Y3LuS3O4 (Amm2) | DFT-r2SCAN | crystallographic density Dx: 5.452 g/cm³ | mean distance to the closest neighbouring atom: 2.258 Å | lattice parameter along the a axis: 8.155 Å | b lattice parameter: 3.753 Å | c lattice constant: 11.98 Å | mean Y–neighbor distance (4 nearest neighbors): 2.254 Å
O6Ta3Ti (R-3), H_{i}^{0} defect, relative to the pure elements, supercell of 40 atoms | DFT-r2SCAN | defect formation enthalpy ΔHf: -0.10 eV
GaHf2Pt9 (P4/mmm), V_{Hf}^{0} defect, relative to the pure elements, supercell of 24 atoms | DFT-HSE06 (remark: doubtful: it includes the strain energy of another functional's geometry) | defect formation enthalpy ΔHf: 6.35 eV
Ba2Ga4Pd3Pt (C222) | r²SCAN-L | density of electronic states g(E) within roughly 0.4 eV on either side of the Fermi level: 0.528 states/eV per atom
Pb4S7Sn3 (R3m) | DFT-PBEsol | bulk modulus: 60 GPa
Ge2LaPt (Cmcm), (001)-oriented surface, 11.0 Å thick | DFT-PBEsol | surface formation energy: 1.10 J m⁻²
GaSb, Ni_{Ga} defect, 1-in-16 replacement | DFT-PBEsol (remark: doubtful: the moment doesn't fit the electron count, so bands are partly filled on this k-mesh) | total magnetization of the cell: 1.889 μ_B | largest local magnetic moment (spin contribution): 0.617 μ_B
Al2Au4BaSn2Sr (Imma) | DFT-PBEsol | heat of formation: -0.64 eV/atom
SrPt3 (C2/m), Au substituting for Pt (site 2 of 3), 1 in 27 | DFT-HSE06 (remark: doubtful: it includes the strain energy of another functional's geometry) | substitutional energy: 0.09 eV
Mn3Ni (P6_3/mmc) | DFT-PBEsol | density of electronic states g(E) within roughly 0.2 eV on either side of the Fermi level: 0.647 states/eV per atom
Sr3Cd2P4 (C2/m), (010) surface, 6.4 Å film | DFT-r2SCAN (remark: doubtful: the cells may differ in a second way, such as a distortion that only some of them made, so their differences needn't come from the stated change) | smallest interatomic separation: 2.092 Å
RhAu2Zn3 (P4/mmm), (110) surface, 4.3 Å film | DFT-PBEsol | surface formation energy: 1.34 J m⁻²
Sc4O5 (I4/m), neutral H interstitial, 36-atom cell, Sc-rich | DFT-PBEsol | defect formation enthalpy ΔHf: 1.00 eV
CdGePAs (Cc), (010) surface, 16.5 Å film | DFT-HSE06 | computed smallest direct gap: 1.577 eV
AgSe3Sn2Te (R-3m) | r²SCAN+SOC | density of electronic states g(E) within roughly 0.4 eV on either side of the Fermi level: 0.411 states/eV per atom
Ir3Rh3Pt2Al8 (Fmm2) | DFT (LDA) (remark: doubtful: it includes the strain energy of another functional's geometry) | heat of formation: -1.01 eV/atom